{"compound": "Cs₂Zr₉C₆Bi₂Te₂", "space_group": "R3̄", "method": "r²SCAN", "bulk modulus [GPa]": 47}
{"compound": "Mg4V2O9", "space_group": "P-3c1", "method": "r²SCAN", "bulk modulus [GPa]": 169}
{"compound": "Mn₅B₂As", "space_group": "I4/mcm", "method": "r²SCAN", "bulk modulus [GPa]": 124}
{"compound": "TlSbO₃", "space_group": "P6₃22", "method": "r²SCAN+rVV10", "bulk modulus [GPa]": 44}
{"compound": "KNbO2", "space_group": "R3m", "method": "r²SCAN", "bulk modulus [GPa]": 151}
{"compound": "InSe", "space_group": "C2/m", "experiment": "InSe (phase not stated): bulk modulus 24 GPa", "method": "r²SCAN+rVV10", "bulk modulus [GPa]": 26}
{"compound": "Pd₄Au₂Hg₂Sb", "space_group": "Cmmm", "method": "r²SCAN", "bulk modulus [GPa]": 122}
{"compound": "Zr₂CN", "space_group": "P4/mmm", "method": "r²SCAN", "bulk modulus [GPa]": 249}
{"compound": "LiIrTeO₆", "space_group": "P3̄1c", "method": "r²SCAN", "bulk modulus [GPa]": 76}
{"compound": "L12-ordered Pt₃Cu", "method": "r²SCAN", "bulk modulus [GPa]": 246}
{"compound": "Bi₃₁TcAs₁₆S₃₂", "space_group": "Pm", "method": "r²SCAN+rVV10", "bulk modulus [GPa]": 38}
{"compound": "Ti₁₂Rh₈Au₅", "space_group": "I4/mmm", "method": "r²SCAN", "bulk modulus [GPa]": 173}